| crystal | space group | functional | colour CIELAB (L*) | colour CIELAB (a*) | colour CIELAB (b*) | colour CIELAB (C*) |
|---|---|---|---|---|---|---|
| Ag4Zn | I4/mmm | DFT-r2SCAN | 97 | -3 | 7 | 7 |
| SrLaAu10 | Pmmm | DFT-r2SCAN | 79 | 8 | 10 | 13 |